Relaxed structures from a DFT study of interstitial Cu at the B core of the 30° Shockley partial in BP (F-43m)

They can include metastable forms and reference structures, such as a clean host or a free molecule. Learned potentials proposed many of the starting structures, and made any amorphous part.

The defect in the dipole's cell (B288CuP288, charge -1), relaxed in r2SCAN:
577
Lattice="17.1489 -15.7539 0.7958 16.2748 15.7539 -0.6512 0 0 12.8304" pbc="T T T"
P 10.005 7.53 -0.245
B 11.877 8.183 -0.155
B 22.995 8.206 -0.195
P 13.768 4.904 -0.1
P 19.333 4.915 -0.081
B 15.622 5.56 -0.08
B 21.17 5.58 -0.123
P 15.609 7.525 -0.093
P 21.157 7.537 -0.133
B 17.462 8.18 -0.089
P 17.473 10.144 -0.068
P 11.895 10.157 -0.136
B 13.769 10.803 -0.076
B 19.325 10.799 -0.086
P 17.54 2.289 -0.012
B 13.811 2.939 -0.045
B 19.373 2.953 -0.036
P 13.819 12.77 -0.013
P 19.362 12.764 -0.036
B 15.689 13.43 0.011
P 10.25 -0.355 0.137
P 15.791 -0.333 0.086
B 12.081 0.307 0.09
B 17.619 0.325 0.068
B 10.345 -2.321 0.238
B 21.461 -2.286 0.217
P 23.415 -5.558 0.364
B 8.566 -4.963 0.383
P 8.536 -3.016 0.375
P 25.289 -2.875 0.416
P 6.721 -5.605 0.471
B 25.287 -4.877 0.453
B 4.933 -2.336 0.576
B 27.217 -2.287 0.73
P 5.04 -0.353 0.711
B 3.219 0.32 0.768
P 32.964 -0.337 0.926
B 31.151 0.336 0.969
P 3.375 2.298 0.95
B 5.273 2.938 1.027
P 27.41 -0.334 1.098
P 5.309 4.91 1.099
B 27.607 3.031 1.228
P 27.623 4.973 1.255
B 7.19 5.542 1.254
B 9.069 8.203 1.325
P 9.123 2.223 1.428
P 25.768 2.429 1.43
P 10.957 4.889 1.426
B 23.93 5.618 1.376
P 23.923 7.56 1.38
B 10.987 2.916 1.492
B 22.132 2.974 1.511
P 16.558 4.906 1.533
P 22.101 4.934 1.468
B 12.82 5.555 1.483
B 18.402 5.563 1.523
P 12.813 7.526 1.466
P 18.387 7.524 1.511
B 14.676 8.179 1.506
B 20.23 8.18 1.483
P 14.691 10.147 1.528
P 20.234 10.135 1.501
B 16.552 10.802 1.545
P 14.76 2.284 1.581
P 20.309 2.299 1.569
B 16.602 2.943 1.58
P 16.596 12.768 1.602
B 18.453 13.427 1.593
B 16.828 -12.771 1.744
P 13.024 -0.34 1.705
P 18.565 -0.331 1.678
P 24.041 -0.286 1.692
B 9.287 0.283 1.719
B 14.854 0.32 1.677
B 20.392 0.334 1.653
P 14.973 -13.432 1.751
P 16.87 -10.807 1.804
B 18.731 -10.156 1.823
P 18.745 -8.189 1.847
B 15.037 -7.528 1.842
P 15.018 -5.568 1.831
B 16.864 -4.914 1.822
P 11.274 -2.966 1.84
P 16.818 -2.952 1.777
B 13.105 -2.304 1.785
B 18.661 -2.295 1.776
B 13.19 -10.135 1.851
P 13.191 -8.18 1.869
B 20.608 -7.539 1.889
P 20.599 -5.569 1.873
B 11.317 -4.928 1.881
B 22.46 -4.907 1.933
P 22.423 -2.935 1.868
B 24.278 -2.242 1.93
P 24.353 -8.221 2.031
B 9.498 -7.553 1.961
P 9.486 -5.607 1.965
B 7.632 -2.409 2.023
B 25.739 0.54 1.979
P 26.232 -5.56 2.101
B 5.799 -4.97 2.103
P 5.811 -3.024 2.143
B 28.116 -4.936 2.255
P 28.16 -2.968 2.327
B 5.946 0.304 2.341
B 30.056 -2.318 2.394
P 7.66 -0.522 2.358
P 2.279 -0.339 2.362
B 0.455 0.329 2.409
P 30.243 -0.335 2.556
B 28.471 0.354 2.649
P 6.196 2.255 2.639
P 28.518 2.342 2.777
B 8.122 2.859 2.942
P 8.128 4.859 2.906
B 26.699 5.622 2.88
B 24.824 3.126 2.994
P 24.837 5.027 2.975
B 10.002 5.54 2.994
P 10.004 7.53 2.964
B 23 8.186 3.014
P 11.96 2.265 3.141
P 23.045 2.338 3.12
P 13.767 4.902 3.107
P 19.336 4.911 3.126
B 15.62 5.559 3.127
B 21.174 5.575 3.084
P 15.607 7.524 3.114
P 21.158 7.53 3.074
B 11.875 8.182 3.055
B 17.46 8.179 3.118
P 17.471 10.143 3.139
P 11.893 10.158 3.077
B 13.766 10.804 3.134
B 19.321 10.797 3.122
B 23.075 0.358 3.239
P 17.545 2.289 3.195
B 13.809 2.937 3.162
B 19.379 2.95 3.171
P 13.812 12.773 3.199
P 19.354 12.762 3.174
B 15.683 13.43 3.223
P 17.732 -13.44 3.335
P 15.802 -0.333 3.29
P 21.292 -0.318 3.291
B 12.091 0.302 3.302
B 17.633 0.325 3.274
B 14.078 -12.758 3.382
B 19.606 -12.782 3.358
P 14.105 -10.797 3.435
P 19.653 -10.816 3.426
B 15.954 -10.147 3.418
P 15.962 -8.184 3.441
B 17.815 -7.533 3.447
P 17.8 -5.569 3.435
B 14.088 -4.917 3.435
P 14.044 -2.956 3.39
P 19.608 -2.952 3.404
B 15.881 -2.297 3.368
B 21.454 -2.282 3.428
P 10.254 -0.355 3.357
B 21.527 -10.172 3.487
P 10.426 -8.192 3.544
P 21.545 -8.196 3.509
B 12.266 -7.531 3.484
P 12.249 -5.576 3.474
B 19.653 -4.916 3.457
B 10.344 -2.326 3.45
B 23.416 -7.544 3.601
P 23.419 -5.556 3.57
B 8.572 -4.988 3.603
P 8.542 -3.049 3.596
P 25.303 -2.88 3.614
P 6.723 -5.62 3.68
B 25.293 -4.877 3.657
B 4.924 -2.337 3.785
B 27.232 -2.272 3.917
P 5.003 -0.348 3.916
B 25.792 0.53 3.888
B 3.198 0.324 3.989
P 32.943 -0.336 4.15
P 27.471 -0.301 4.185
B 31.122 0.336 4.199
P 3.368 2.303 4.162
B 5.266 2.947 4.234
P 5.305 4.916 4.309
B 27.614 3.033 4.405
P 25.793 2.392 4.478
P 27.626 4.972 4.453
B 7.188 5.545 4.462
B 9.067 8.207 4.534
P 9.122 2.218 4.641
P 10.956 4.886 4.633
B 23.93 5.615 4.611
P 23.924 7.555 4.607
B 10.99 2.911 4.7
B 22.13 2.974 4.728
P 16.559 4.906 4.739
P 22.1 4.933 4.685
B 12.82 5.552 4.691
B 18.403 5.563 4.729
P 12.812 7.523 4.673
P 18.385 7.522 4.717
B 14.676 8.177 4.713
B 20.229 8.176 4.689
P 14.691 10.144 4.735
P 20.23 10.131 4.708
P 24.176 -0.273 4.773
P 14.764 2.284 4.786
P 20.308 2.299 4.785
B 16.605 2.943 4.786
B 16.551 10.799 4.752
P 16.593 12.764 4.808
B 18.446 13.426 4.801
P 13.047 -0.342 4.904
P 18.562 -0.33 4.9
B 14.869 0.32 4.881
B 20.383 0.333 4.879
P 14.965 -13.433 4.965
B 16.823 -12.772 4.956
P 16.868 -10.807 5.013
B 18.73 -10.155 5.031
B 15.037 -7.528 5.049
P 15.02 -5.569 5.039
B 16.864 -4.915 5.03
P 11.287 -2.975 5.042
P 16.819 -2.952 4.985
B 13.115 -2.307 4.99
B 18.661 -2.295 4.986
B 9.3 0.274 4.972
B 13.191 -10.135 5.055
P 13.193 -8.181 5.076
P 18.745 -8.187 5.055
B 20.61 -7.536 5.097
P 20.602 -5.564 5.08
B 11.323 -4.938 5.087
B 22.466 -4.9 5.138
P 22.438 -2.924 5.071
B 24.303 -2.23 5.117
P 24.352 -8.218 5.238
B 9.504 -7.571 5.17
P 9.498 -5.636 5.17
B 7.632 -2.443 5.248
P 26.229 -5.554 5.309
B 5.795 -4.979 5.308
P 5.8 -3.034 5.352
B 28.109 -4.922 5.465
P 28.145 -2.945 5.536
B 5.913 0.306 5.544
B 30.039 -2.31 5.607
P 7.629 -0.545 5.593
P 2.264 -0.34 5.569
B 0.457 0.332 5.613
P 30.157 -0.325 5.788
P 6.19 2.263 5.848
B 28.313 0.366 5.866
P 28.471 2.342 5.985
B 8.124 2.867 6.149
P 8.127 4.864 6.113
B 26.708 5.603 6.087
B 24.896 2.965 6.177
P 24.873 4.939 6.175
B 10.003 5.542 6.201
P 10.004 7.53 6.169
B 22.994 8.197 6.22
P 11.972 2.271 6.345
P 23.077 2.317 6.318
P 13.77 4.904 6.314
P 19.333 4.913 6.334
B 15.623 5.56 6.334
B 21.17 5.577 6.292
P 15.608 7.524 6.322
P 21.155 7.532 6.282
B 11.876 8.183 6.26
B 17.461 8.178 6.326
P 17.469 10.142 6.347
P 11.893 10.159 6.279
B 13.767 10.804 6.338
B 19.318 10.795 6.329
B 23.22 0.363 6.406
P 17.542 2.289 6.403
B 13.818 2.94 6.368
B 19.375 2.952 6.379
P 13.814 12.77 6.401
P 19.345 12.759 6.381
B 15.684 13.429 6.426
P 17.733 -13.438 6.542
P 15.8 -0.334 6.501
P 21.372 -0.32 6.474
B 12.131 0.309 6.495
B 17.625 0.324 6.484
B 14.054 -12.765 6.592
B 19.603 -12.777 6.568
P 14.096 -10.801 6.643
P 19.652 -10.812 6.634
B 15.949 -10.149 6.627
P 15.96 -8.185 6.649
P 17.801 -5.568 6.643
B 14.09 -4.92 6.643
P 14.047 -2.959 6.599
P 19.615 -2.947 6.61
B 15.881 -2.298 6.576
B 21.467 -2.282 6.631
P 10.329 -0.361 6.558
B 21.527 -10.17 6.697
P 21.545 -8.195 6.718
B 12.267 -7.538 6.692
B 17.815 -7.532 6.655
P 12.251 -5.582 6.683
B 19.656 -4.913 6.664
B 10.365 -2.34 6.653
P 10.428 -8.208 6.753
B 23.416 -7.542 6.809
P 23.417 -5.553 6.778
B 8.583 -5.025 6.793
P 8.573 -3.108 6.787
P 25.291 -2.865 6.825
P 6.721 -5.62 6.885
B 25.288 -4.87 6.867
B 4.91 -2.341 6.989
B 27.209 -2.258 7.142
P 4.958 -0.344 7.119
B 3.166 0.33 7.195
P 32.953 -0.336 7.338
B 31.146 0.337 7.378
P 3.363 2.306 7.371
B 5.268 2.942 7.449
P 27.368 -0.286 7.495
P 5.306 4.913 7.518
B 27.602 3.028 7.641
P 27.622 4.969 7.672
B 7.189 5.545 7.671
B 9.069 8.205 7.74
P 9.143 2.232 7.842
P 25.771 2.399 7.822
P 10.962 4.894 7.839
B 23.932 5.614 7.786
P 23.925 7.554 7.794
B 11.002 2.924 7.904
B 22.136 2.972 7.921
P 16.56 4.907 7.948
P 22.103 4.932 7.882
B 12.824 5.558 7.898
B 18.404 5.564 7.938
P 12.814 7.528 7.88
P 18.387 7.524 7.926
B 14.676 8.18 7.921
B 20.231 8.179 7.897
P 14.69 10.147 7.943
P 20.234 10.134 7.915
P 14.765 2.285 7.996
P 20.313 2.299 7.983
B 16.606 2.944 7.995
B 16.551 10.801 7.961
P 16.591 12.767 8.017
B 18.445 13.427 8.01
P 7.657 -0.549 8.079
P 13.048 -0.342 8.118
P 18.573 -0.33 8.092
P 24.075 -0.278 8.086
B 9.378 0.287 8.132
B 14.869 0.321 8.092
B 20.404 0.335 8.062
P 14.97 -13.432 8.164
B 16.824 -12.77 8.16
P 16.869 -10.806 8.22
B 18.729 -10.154 8.239
P 15.02 -5.569 8.248
B 16.865 -4.914 8.238
P 16.82 -2.951 8.192
B 13.118 -2.307 8.198
B 18.664 -2.294 8.191
B 13.189 -10.137 8.267
P 13.192 -8.182 8.286
P 18.745 -8.188 8.263
B 15.037 -7.529 8.258
B 20.608 -7.537 8.306
P 20.599 -5.567 8.289
B 11.325 -4.939 8.295
B 22.461 -4.905 8.348
P 11.292 -2.978 8.255
P 22.427 -2.932 8.282
B 24.28 -2.236 8.341
P 24.352 -8.218 8.445
B 9.505 -7.571 8.376
P 9.499 -5.636 8.38
B 7.654 -2.449 8.388
B 25.764 0.535 8.384
P 26.232 -5.557 8.513
B 5.8 -4.974 8.513
P 5.811 -3.027 8.548
B 28.115 -4.928 8.667
P 28.155 -2.957 8.731
B 5.995 0.287 8.706
B 30.056 -2.316 8.808
P 2.257 -0.339 8.784
B 0.442 0.331 8.825
P 30.251 -0.336 8.965
B 28.481 0.344 9.025
P 6.216 2.248 9.046
P 28.525 2.338 9.182
P 8.133 4.861 9.318
B 26.701 5.623 9.298
B 8.136 2.861 9.355
B 24.828 3.128 9.377
P 24.839 5.029 9.385
B 10.006 5.543 9.408
P 10.005 7.532 9.377
B 23.001 8.187 9.426
P 23.05 2.344 9.531
P 13.769 4.905 9.522
P 19.337 4.912 9.541
B 15.623 5.561 9.542
B 21.175 5.575 9.498
P 15.609 7.526 9.529
P 21.159 7.531 9.488
B 11.876 8.185 9.469
B 17.462 8.181 9.533
P 11.893 10.161 9.488
B 13.767 10.805 9.549
B 19.323 10.8 9.535
B 23.085 0.369 9.626
P 11.967 2.272 9.554
P 17.546 2.289 9.61
B 13.815 2.941 9.576
B 19.38 2.95 9.585
P 17.473 10.145 9.554
P 13.813 12.772 9.613
P 19.36 12.765 9.584
B 15.684 13.43 9.639
P 15.803 -0.332 9.709
P 21.3 -0.317 9.703
B 12.103 0.308 9.699
B 17.635 0.325 9.688
P 17.728 -13.439 9.751
B 14.081 -12.757 9.796
B 19.602 -12.779 9.779
P 19.652 -10.814 9.843
B 15.954 -10.146 9.834
P 14.045 -2.955 9.81
P 19.608 -2.95 9.82
B 15.881 -2.297 9.785
B 21.455 -2.282 9.841
P 10.287 -0.358 9.76
P 14.106 -10.796 9.85
B 21.527 -10.172 9.906
P 15.962 -8.183 9.857
P 21.545 -8.197 9.925
B 12.268 -7.531 9.902
B 17.815 -7.532 9.863
P 12.25 -5.576 9.894
P 17.8 -5.568 9.851
B 14.089 -4.917 9.852
B 19.654 -4.915 9.873
B 10.358 -2.329 9.856
P 10.427 -8.191 9.965
B 23.416 -7.545 10.016
P 23.418 -5.557 9.985
B 8.577 -4.992 9.991
P 8.557 -3.054 9.984
P 25.302 -2.882 10.025
P 6.726 -5.619 10.09
B 25.293 -4.879 10.071
B 4.932 -2.335 10.193
B 27.233 -2.277 10.33
P 5.034 -0.348 10.32
B 25.825 0.54 10.27
B 3.209 0.32 10.384
P 27.513 -0.313 10.567
P 32.948 -0.337 10.568
B 31.13 0.336 10.61
P 3.375 2.297 10.573
B 5.279 2.93 10.651
P 5.311 4.906 10.721
B 27.634 3.042 10.815
P 25.808 2.436 10.867
P 27.632 4.98 10.87
B 7.191 5.542 10.877
B 9.068 8.205 10.949
P 10.961 4.893 11.048
B 23.93 5.62 11.021
P 23.923 7.562 11.022
P 9.14 2.227 11.052
B 10.997 2.922 11.114
B 22.129 2.976 11.14
P 22.1 4.936 11.099
B 12.823 5.557 11.105
B 18.404 5.564 11.144
P 12.815 7.526 11.088
P 18.387 7.525 11.132
B 14.678 8.179 11.128
B 20.232 8.181 11.104
P 20.236 10.137 11.121
P 24.129 -0.313 11.19
P 14.761 2.285 11.204
P 20.307 2.3 11.199
B 16.604 2.944 11.201
P 16.559 4.907 11.155
P 14.694 10.146 11.15
B 16.554 10.801 11.168
P 16.6 12.766 11.223
B 18.457 13.427 11.215
P 7.62 -0.523 11.302
P 13.027 -0.339 11.327
P 18.559 -0.33 11.314
B 9.343 0.284 11.338
B 14.857 0.322 11.298
B 20.38 0.335 11.291
P 14.968 -13.433 11.379
B 16.824 -12.772 11.373
P 16.869 -10.807 11.429
B 18.73 -10.155 11.448
B 16.864 -4.914 11.446
P 16.817 -2.951 11.402
B 13.108 -2.304 11.407
B 18.66 -2.294 11.401
B 13.195 -10.13 11.471
P 13.194 -8.177 11.493
P 18.745 -8.189 11.471
B 15.038 -7.526 11.466
B 20.608 -7.539 11.513
P 15.019 -5.567 11.456
P 20.599 -5.568 11.496
B 11.319 -4.93 11.503
P 11.279 -2.969 11.464
P 22.428 -2.936 11.487
B 24.293 -2.256 11.534
B 9.499 -7.552 11.588
P 9.487 -5.608 11.589
B 22.463 -4.908 11.554
B 7.646 -2.41 11.604
P 24.353 -8.22 11.653
P 26.229 -5.556 11.724
B 5.801 -4.968 11.72
P 5.819 -3.022 11.755
B 28.111 -4.926 11.879
P 28.151 -2.95 11.948
B 30.045 -2.313 12.022
P 2.29 -0.34 11.982
B 0.473 0.329 12.028
B 6.004 0.293 11.961
P 30.183 -0.33 12.202
B 28.347 0.358 12.267
P 6.213 2.249 12.261
P 28.482 2.345 12.399
Cu 25.859 0.558 12.489
P 8.132 4.86 12.526
B 26.708 5.612 12.502
B 8.129 2.863 12.562
B 24.889 2.984 12.596
P 24.869 4.955 12.59
B 10.004 5.542 12.616
P 23.066 2.322 12.734
B 23.18 0.357 12.838
P 11.961 2.27 12.764
P 21.344 -0.323 12.894
P 17.739 -13.441 12.956
B 14.062 -12.763 13.007
B 19.61 -12.782 12.982
P 19.655 -10.817 13.048
B 15.951 -10.149 13.042
P 14.039 -2.955 13.017
P 19.61 -2.95 13.026
B 15.876 -2.297 12.992
P 14.098 -10.799 13.059
B 21.53 -10.175 13.11
P 15.961 -8.185 13.065
P 21.546 -8.199 13.131
B 12.265 -7.532 13.109
B 17.815 -7.533 13.07
P 12.245 -5.575 13.1
P 17.8 -5.568 13.058
B 14.085 -4.917 13.059
B 19.655 -4.915 13.08
P 10.423 -8.194 13.17
B 23.416 -7.546 13.224
